First-principles data

When the (202̄1) AlNiHf₆Sb surface (P6̄, no. 174) (spin-restricted) is calculated with r2SCAN, the γ_surf is 1.97 J/m2.